First-principles data

At the DFT-HSE06 level, Ba2HIO6 (Cm, no. 8) shows a computed minimum direct band gap of 4.24 eV, a computed energy gap including spin-orbit interaction of 4.25 eV and a computed smallest same-k valence-to-conduction gap with SOC of 4.25 eV.
According to DFT-HSE06, gold plutonium chloride (Au2PuCl6) (C2/c, no. 15) has a computed minimum direct band gap of 0.34 eV.
At the DFT-HSE06 level, cesium cerium tin bromide (CsCeSn2Br8) (P-1, no. 2) shows a computed minimum direct band gap of 3.87 eV.
According to DFT-HSE06, rubidium uranium neptunium sulfide (Rb3UNp3S8) (R-3m, no. 166) has a computed minimum direct band gap of 1.35 eV.
At the DFT-HSE06 level, SrHgRe2O8 (C2/m) shows a computed minimum direct band gap of 3.33 eV, a computed energy gap including spin-orbit interaction of 3.31 eV and a computed smallest same-k valence-to-conduction gap with SOC of 3.31 eV.
According to DFT-HSE06, Ca3Fe3(AsO4)4 (P21/c, no. 14) has a computed minimum direct band gap of 3.06 eV.
At the DFT-HSE06 level, potassium thallium protactinium chloride (KTlPaCl6) (P-31c, no. 163) shows a computed minimum direct band gap of 3.40 eV.
According to r²SCAN+U, bismuth cobalt oxide (BiCo3O8) (C2/m, no. 12) has a computed minimum direct band gap of 1.54 eV and a computed energy gap including spin-orbit interaction of 1.35 eV.
At the DFT-HSE06 level, Ba6Sb2AsN (P21/c) shows a computed minimum direct band gap of 1.37 eV, a computed energy gap including spin-orbit interaction of 1.35 eV and a computed smallest same-k valence-to-conduction gap with SOC of 1.35 eV.
According to DFT-HSE06, Zn2Sn3O8 (P63mc) has a computed minimum direct band gap of 3.31 eV, a computed energy gap including spin-orbit interaction of 3.24 eV and a computed smallest same-k valence-to-conduction gap with SOC of 3.31 eV.
At the DFT-HSE06 level, MgCd3O4 (Cmmm) shows a computed minimum direct band gap of 1.33 eV and a computed energy gap including spin-orbit interaction of 1.32 eV.
At the DFT-HSE06 level, AgAlSeS (Cc, no. 9) shows a computed minimum direct band gap of 2.69 eV and a computed energy gap including spin-orbit interaction of 2.67 eV.